DFT results

Nb2Ru5Ir (Pmmm, orthorhombic) was studied in PET-OMat-S (machine-learned potential), where its ΔHf equals -0.2 eV per atom.

Within optB88-vdW, TaRhCo4 (F-43m) is found to have a ΔHf of -0.2 eV per atom.